Calculated properties

compound; symmetry; functional; result
CdBaS2; Pnma; r2SCAN+rVV10; "electron density of states mass 0.34 m_e; effective density of conduction states at 300 K 4.9e+18 per cm³; distance to the next conduction band 0.24 eV; hole mass 0.98 m_e; hole density of states mass 1.9 m_e; effective density of valence states at 300 K 6.8e+19 per cm³"
SrSb2S4; Cmcm; r2SCAN+rVV10; "electron density of states mass 0.26 m_e; effective density of conduction states at 300 K 3.4e+18 per cm³; distance to the next conduction band 0.12 eV; hole mass 0.38 m_e; hole density of states mass 0.40 m_e; effective density of valence states at 300 K 6.5e+18 per cm³"
ErHoGeBr2; P3m1; r2SCAN+rVV10; "electron density of states mass 1.0 m_e; effective density of conduction states at 300 K 2.6e+19 per cm³; distance to the next conduction band 2.53 eV; hole mass 1.0 m_e; hole density of states mass 2.3 m_e; effective density of valence states at 300 K 8.9e+19 per cm³"
MnPb5S6; C2/m; r2SCAN+rVV10; "electron density of states mass 0.43 m_e; effective density of conduction states at 300 K 7.1e+18 per cm³; distance to the next conduction band of its spin 0.66 eV; hole mass 0.58 m_e; hole density of states mass 1.4 m_e; effective density of valence states at 300 K 4.1e+19 per cm³"
Cs6IBr5; C2/m; r2SCAN+rVV10; "electron density of states mass 0.38 m_e; effective density of conduction states at 300 K 5.8e+18 per cm³; distance to the next conduction band 1.12 eV; hole mass 7.4 m_e; hole density of states mass 15 m_e; effective density of valence states at 300 K 1.4e+21 per cm³"
Mo3NdCs3O12; Pnma; r²SCAN; "electron density of states mass 7.3 m_e; effective density of conduction states at 300 K 5e+20 per cm³; distance to the next conduction band 0.00 eV; hole mass 17 m_e; hole density of states mass 10 m_e; effective density of valence states at 300 K 8.1e+20 per cm³"
AgPuSe2; P-421m; r2SCAN+rVV10; "electron density of states mass 5.0 m_e; effective density of conduction states at 300 K 2.8e+20 per cm³; distance to the next conduction band of its spin 0.00 eV; distance to the conduction bottom of the other spin 0.60 eV; hole mass 1.3 m_e; hole density of states mass 2.2 m_e"
Cd2Cs2Se2S; C2/m; r2SCAN+rVV10; "electron density of states mass 0.27 m_e; effective density of conduction states at 300 K 3.5e+18 per cm³; distance to the next conduction band 1.22 eV; hole mass 1.4 m_e; hole density of states mass 2.2 m_e; effective density of valence states at 300 K 8.4e+19 per cm³"
TmTbH2Br4; P-6m2; r2SCAN+rVV10; "electron density of states mass 4.8 m_e; effective density of conduction states at 300 K 2.6e+20 per cm³; distance to the next conduction band 0.12 eV; hole mass 1.5 m_e; hole density of states mass 1.8 m_e; effective density of valence states at 300 K 6.3e+19 per cm³"
SnInTmCl6; P312; r2SCAN+rVV10; "electron density of states mass 2.3 m_e; effective density of conduction states at 300 K 8.5e+19 per cm³; distance to the next conduction band 0.13 eV; hole mass 1.6 m_e; hole density of states mass 1.9 m_e; effective density of valence states at 300 K 6.3e+19 per cm³"
AgTlF5; Immm; r²SCAN; "electron density of states mass 3.1 m_e; effective density of conduction states at 300 K 1.4e+20 per cm³; distance to the next conduction band of its spin 2.89 eV; hole mass 3.5 m_e; hole density of states mass 7.3 m_e; effective density of valence states at 300 K 4.9e+20 per cm³"
CaVB2O6; P-1; r2SCAN+U; "electron density of states mass 3.6 m_e; effective density of conduction states at 300 K 1.7e+20 per cm³; distance to the next conduction band of its spin 0.00 eV; distance to the conduction bottom of the other spin 0.81 eV; hole mass 3.6 m_e; hole density of states mass 3.4 m_e"